DFT results

[DFT (r2SCAN)] Cu at the Σ5 (210)[001] symmetric tilt boundary in body-centred cubic W, solute coverage 1.11 atoms/nm² (remark: this method missed its lab check): most negative segregation energy among the sites, from the most stable site in bulk W (negative = attractive) = -1.68 eV